DFT results

Calculations on the aqueous cleavage of the Si-N bond of Si(NHSiH3)2F-NHSiH3 (a cluster model of silicon nitride) by F⁻ (3 further explicit waters, etchant at 1 mol/L, associative path) with ωB97M-V/SMD//B3LYP-D4 (remark: this method missed its lab check; ωB97M-V's Si-N barriers are far below those from measured etch rates) yield a gas-phase electronic term ΔE‡_gas of the Gibbs energy of activation at 25 °C of -72.2 kJ/mol, a contribution of implicit solvation to the free energy of activation at 25 °C of 67.8 kJ/mol, a zero-point energy contribution to the Gibbs free energy of activation at 25 °C of 16.2 kJ/mol, a thermal enthalpy contribution to the Gibbs free energy of activation at 25 °C of -5.9 kJ/mol and an entropic barrier −TΔS‡ at 25 °C of 70.6 kJ/mol. With ωB97M-V/SMD//B3LYP-D4, we obtain for NH$_3$-assisted hydrolysis of the In–P bond in the InP cluster model In(OH)$_2$(H$_2$O)-PH$_2$ in aqueous solution (extra explicit H2O: 3, etchant: 1 mol/L, reaction type: hydrolysis) (remark: this method missed its lab check; the metal has fewer neighbors than in many solids, so may react far more easily than its film; the metal may hold too few waters; ωB97M-V's barriers on metals are below measured ones) a gas-phase electronic term ΔE‡_gas of the Gibbs energy of activation at 25 °C of 115.3 kJ/mol, a contribution of implicit solvation to the free energy of activation at 25 °C of 9.8 kJ/mol, a zero-point energy contribution to the Gibbs free energy of activation at 25 °C of -19.4 kJ/mol, a thermal enthalpy contribution to the Gibbs free energy of activation at 25 °C of -0.1 kJ/mol and an entropic barrier −TΔS‡ at 25 °C of 1.6 kJ/mol.